Computed values

Compound; Symmetry; Theory; Elastic tensor component C46 [GPa]
ordered LaMg1.5Zn0.5Ni; Cm, no. 8; r²SCAN; -2.8